PBEsol ΔSCF on HSE06 geometries run on SiO2 on Si(110), Si atom (bonded to 3 Si at 2.36 to 2.49 Å; 2.1 Å from the defect's centre; 7.0 Å into the Si from the interface) at a Si vacancy (charge 0; 6.7 Å into the Si from the interface) in a stack (remark: atoms' shifts narrowly missed their lab check; one small model of the interface; the frozen core made Si's shifts 12% too large in test molecules) finished: XPS binding-energy shift of Si 2p from the same atom's defect-free value = 0.00 eV, initial-state component of the Si 2p CLS vs. the same atom in the defect-free cell = 0.43 eV, final-state (screening) contribution to the Si 2p binding energy shift relative to the same atom in the defect-free structure = -0.43 eV